monoclinic InZr4SnN4 (Cm, monoclinic)
functional: PET-OMAD-S (machine-learned potential)
V/N: 15.8 Å3/atom

trigonal Ti8Al4CN3 (P-3m1, trigonal), uniaxial [1-100] strain of -3%
functional: DFT-LDA
density of states within about 0.4 eV of the Fermi energy: 0.438 states/eV per atom

monoclinic Si2H2Cl4 (P2_1/c, monoclinic)
functional: hybrid DFT (HSE06)
remark: doubtful
me*: 1.68 m_0

tetragonal ScInGa2N4 (P4/mmm, tetragonal)
functional: WC
calculated bandgap energy: 0.00 eV

Rb2MnI6 (Fm-3m), on the lattice of K2MnI6
functional: hybrid DFT (HSE06)
net magnetic moment μ: 0.34 Bohr magnetons per atom

tetragonal Rb2MoBr5I (I4mm, tetragonal)
functional: AM05
net magnetic moment μ: 0.22 Bohr magnetons per atom

tetragonal MnFe3Ni12 (P4/mmm, tetragonal)
functional: HISS
density of states within about 0.4 eV of the Fermi energy: 0.134 states/eV per atom
spin polarization P close to the Fermi level: 39.57 %
maximum spin magnetic moment on a single atom: 3.987 Bohr magnetons

tetragonal CuAsN2 (I-42d, tetragonal)
functional: PET-OMAD-S (machine-learned potential)
bulk modulus B0: 161 GPa

cubic Rh3Co (Pm-3m, cubic), uniaxial [110] strain of +0.75%
functional: DFT (PBEsol)
density of states within about 0.2 eV of the Fermi energy: 1.519 states/eV per atom
mean magnitude of the group velocity on the Fermi surface: 3.347 10⁵ m/s
spin polarization P close to the Fermi level: 1.33 %
maximum spin magnetic moment on a single atom: 1.793 Bohr magnetons
MCA energy (positive for easy-axis anisotropy): 0.000 meV per atom
magnetocrystalline anisotropy constant K (K > 0 for an easy axis): 0.001 MJ/m³

trigonal MgCd4Zn3Se8 (P3m1, trigonal)
functional: DFT-LDA
remark: doubtful: it includes the strain energy of another functional's geometry
formation enthalpy: -0.60 eV/atom

MgSO (Imm2)
functional: GW (G₀W₀@r2SCAN)
calculated bandgap energy: 2.64 eV

cubic MoCo2Al (Fm-3m, cubic), FM configuration
functional: DFT (r2SCAN)
density of states within about 0.4 eV of the Fermi energy: 0.466 states/eV per atom
spin polarization P close to the Fermi level: 92.95 %
maximum spin magnetic moment on a single atom: 1.372 Bohr magnetons